DFT results

- (11-20)-oriented trigonal PdAs2O6 surface in P-31m, 9.8 Å thick: r²SCAN ionization potential (IP) 6.81 eV
- (010)-oriented monoclinic LuSeO3F surface in P21/m, 13.8 Å thick: HSE ionization potential (IP) 7.60 eV
- (11-20)-oriented rhombohedral ordered Cd0.4Zn0.6Se surface in R3m, 8.2 Å thick: HSE ionization potential (IP) 6.32 eV
- InGa3N2As2 in R3m, (11-20) surface, 5.4 Å film: HSE ionization potential (IP) 5.31 eV
- (010)-oriented orthorhombic ordered Mg0.5Zn0.5S surface in Pnma, 3.7 Å thick: r²SCAN+D3(BJ)-ATM (remark: doubtful: the cells may differ in a second way, such as a distortion that only some of them made, so their differences needn't come from the stated change) ionization potential (IP) 6.72 eV
- (010)-oriented monoclinic InGa2BAs4 surface in Cm, 5.9 Å thick: HSE ionization potential (IP) 5.40 eV
- (11-20)-oriented trigonal RbPtO6I surface in P312, 10.4 Å thick: HSE ionization potential (IP) 7.04 eV
- (100)-oriented tetragonal Tl2HgGeTe4 surface in I-42m, 12.5 Å thick: AM05 ionization potential (IP) 5.03 eV
- RbAgF2 in R-3m, (10-10) surface, 4.7 Å film: HSE03 ionization potential (IP) 5.40 eV
- (101)-oriented cristobalite-type GeO2 surface in P41212, 12.3 Å thick: HISS ionization potential (IP) 10.44 eV
- (10-10)-oriented hexagonal AgAlO2 surface in P63/mmc, 10.0 Å thick: GGA-PBEsol ionization potential (IP) 5.27 eV
- Mo3S5Te, sheet: r²SCAN-L (remark: doubtful) ionization potential (IP) 5.27 eV